Computed values

Q: What does PBEsol give for orthorhombic Ge₂ZrTiO₆ (Pmm2)?
A: The volume per atom is 13.1 Å3/atom.

Task: estimate the PBE result for cubic intermetallic TaRu₃ (Pm3̄m).
Answer: volume per atom 14.8 Å3/atom

Q: What does PBE+D3(BJ) give for monoclinic Nb₂Re₂Se₇Te (Pm) ((001) biaxial strain, ε = -1.5%)?
A: The volume per atom is 20.2 Å3/atom.

Task: estimate the PBE result for tetragonal Li₂ZnNb₂O₇ (lithium zinc niobium oxide) (I4/mmm).
Answer: volume per atom 11.8 Å3/atom